Calculated properties

We ran r2SCANh on AgIrO₃ (Pmma, no. 51) and found that its atomic volume is 12.3 Å³ per atom.
When RbGaSe2 (C2/c) is calculated with r2SCAN+rVV10, the formation energy from the elements is -1.15 eV per atom.
We ran r²SCAN on Ag₂GeHgS₄ (I4̄2m, no. 121) and found that its formation energy from the elements is -0.29 eV per atom.
When As₂Ga₃InSb₂ (P2₁, no. 4) is calculated with r2SCAN+rVV10, the B0 is 61 GPa.
When CrO₄Ta (Pbcn, no. 60) is calculated with r²SCAN, the formation energy from the elements is -2.84 eV per atom.
When BaBiFSe₂ (P4/nmm, no. 129) is calculated with optB86b-vdW, the density is 6.43 g/cm3 and the E_hull (compound itself excluded from the hull) is 31 meV per atom.
When AlZn (R3̄m, no. 166) is calculated with r²SCAN, the atomic volume is 15.2 Å³ per atom.
When the (112) surface of Ca2SnS4 (Pnma) is calculated with r²SCAN, the ionisation energy is 5.68 eV.
When Pt2In3 (P-3m1) is calculated with the RPA on formation and cohesion (on r2SCAN's orbitals), the atomisation energy per atom within the random phase approximation (RPA) is 4.28 eV per atom.
When Au₂CuTi₅ (P4/mmm, no. 123) is calculated with r²SCAN, the density is 8.83 g/cm3, the E_hull (compound itself excluded from the hull) is 161 meV per atom, the E_coh per atom is 4.47 eV per atom and the N(EF) is 0.75 per eV per atom.
We ran r²SCAN on ORa (P6₃/mmc, no. 194) and found that its modulus of elasticity in shear is 11 GPa and its modulus of elasticity is 32 GPa.
We ran r²SCAN on CdGe(SO4)2 (C2/m) and found that its net magnetization is 0.00 μB per atom.
We ran r²SCAN on Ca9Mo2O9 (I4/mmm) and found that its density is 4.11 g/cm3 and its E_coh per atom is 5.57 eV per atom.
When Al₁₄KTe₂Th₆Y₂ (R3̄m, no. 166) is calculated with r²SCAN, the formation energy from the elements is -0.65 eV per atom.
When the (110) surface of Li3IrPd4Cd4In4 (Fm-3m) is calculated with r2SCAN+rVV10, the γ_surf is 1.17 J m-2.
When CuO₁₂Pb₄V₃(21̄1̄1) (P3̄, no. 147) is calculated with r²SCAN (remark: perhaps lowered by a distortion), the γ_surf is 0.34 J m-2.